rhombohedral molybdenum(IV) sulfide, In_Mo center
functional: r2SCAN+rVV10
r_min(In–S), charge state q = -2: 2.54 Å
In displacement from the ideal lattice site, charge state -2: 0.02 Å
r_min(In–S), charge state q = -3: 2.54 Å
In displacement from the ideal lattice site, charge state -3: 0.03 Å